{"formula": "2×1-reconstructed Si(001), otherwise H-terminated", "case": "reaction Si3H8(g) → SiH(SiH3)2* + H* (dissociative adsorption) at neighbouring atoms of two dimers in one row (bare Si and bare Si), in-plane supercell area 2.36 nm²", "xc": "r²SCAN+rVV10", "remark": "not checked against measurements", "adsorption energy before reaction (negative if bound) [eV]": -0.47, "reaction energy (from the separated reactants to the product) [eV]": -2.78}
{"formula": "alpha-cristobalite SiO2 (101) surface, single silanol coverage 4.9 /nm²", "case": "reaction O-SiMe2(NMe2)* + NH2 → O-SiMe2(NMeCH2)* + NH3 (hydrogen abstraction by a radical; following O-H* + SiMe2(NMe2)2 → O-SiMe2(NMe2)* + HNMe2; the grafted Si is bonded to one O of the surface), in-plane supercell area 1.63 nm²", "xc": "RPBE//r²SCAN+rVV10", "remark": "not checked against measurements", "adsorption energy before reaction (negative if bound) [eV]": -0.04, "reaction energy (from the separated reactants to the separated products) [eV]": -0.69, "reaction energy (from the separated reactants to the adsorbed products, before desorption) [eV]": -0.75, "desorption energy of the gaseous product [eV]": 0.06}